Formula	Functional	Remark	BDE at 0 K [eV]
the gas-phase dissociation SO2F2 → SO2F + F	B2GP-PLYP-D3(BJ)//ωB97X-D3(BJ)	not checked against measurements	4.38
gas-phase dissociation HfF(NMe2)3 → Hf(NMe2)3 + F	PBE0-D3(BJ)//ωB97X-D3(BJ)	not checked against measurements	6.91